Calculated properties

compound, space group, case, functional, remark, result
IrSnTe4, #12, +4.5% [001] uniaxial strain, DFT-HSE06, -, computed bandgap 0.00 eV
K3WO3F3, R3, -, DFT-PBEsol, -, V/N 17.1 Å3/atom
SrLaAg2As2, #164, lattice fixed to that of SrLaAg2Sb2, DFT-r2SCAN, -, density of states within about 0.2 eV of the Fermi energy 0.431 states/eV per atom
Ca2IrH5, #107, -, DFT-r2SCAN, -, effective mass of electrons 0.60 mₑ
ZrRhPdAu, #47, -, DFT-r2SCAN, -, formation enthalpy -0.76 eV per atom
NaBiTi2O6, #99, -, DFT-HSE06, -, V/N 12.9 Å3/atom
PtNO2F6, #65, pressurized to 3 GPa, DFT (LDA), "doubtful: the run may have ended in a false, metastable or unconverged electronic or spin state", V/N 10.7 Å3/atom
Na2LaYTe4, #10, -, DFT-r2SCAN, -, computed bandgap 1.70 eV
ZrCu2Ga, Fm-3m, -, PET-OMAD-S (machine-learned potential), -, G_VRH 25.70 GPa; E_VRH 72.24 GPa; second-order elastic constant C11 169.8 GPa; second-order elastic constant C12 94.36 GPa; second-order elastic constant C13 118.2 GPa; second-order elastic constant C33 147.1 GPa
Cd3ZnS3Te, #6, -, DFT-HSE06, -, computed bandgap 1.69 eV
YAu2Ga2, #139, -, DFT-HSE06, -, density of states within about 0.2 eV of the Fermi energy 0.392 states/eV per atom
HfZrSe2Te2, #164, "+1% biaxial strain in (0001), no Poisson relaxation", DFT (LDA), -, density of states within about 0.2 eV of the Fermi energy 0.248 states/eV per atom
CsRbLi2BrCl3, #8, -, DFT-PBEsol, without LO-TO splitting, ω_max(Γ) 360 cm⁻¹
Cu6InAl, #187, -, DFT-PBEsol, without LO-TO splitting, ω_max(Γ) 276 cm⁻¹
CuGeAsSe, #160, -, DFT-PBEsol, -, V/N 21.4 Å3/atom
AsPO2F2, #1, -, SevenNet-0+D3(BJ) (machine-learned potential), -, frequency of the highest optical mode at Γ in the computed cell 810.2 cm⁻¹
Cu3In3SeS5, P31m, -, DFT-HSE06, -, formation enthalpy -0.54 eV per atom
La2NiZn, #160, -, DFT-PBEsol, -, formation enthalpy -0.23 eV per atom
Mg3ZnO4, Cmmm, at 2 GPa, DFT-r2SCAN, -, direction-averaged lattice contribution to the thermal conductivity at 300 K 22.57 W m⁻¹ K⁻¹; average κL at 300 K (isotopically pure) 23.63 W m⁻¹ K⁻¹
D022 TaAl3, -, "+2% biaxial strain in (001), no Poisson relaxation", DFT-HSE06, without LO-TO splitting, ω_max(Γ) 335 cm⁻¹
Hf2WPt, Fm-3m, -, HSEsol, -, computed bandgap 0.00 eV
Ir2CuZn, C2/m, -, DFT-PBEsol, -, lowest optical-branch frequency at the BZ center (negative for an imaginary mode) 105.1 cm⁻¹
Co2ZnGe2, #164, lattice fixed to that of Co2SiGe2, HISS, -, density of states within about 0.2 eV of the Fermi energy 0.328 states/eV per atom
YInF6, #225, -, PET-MAD-S 1.6 (machine-learned potential), -, V/N 19.1 Å3/atom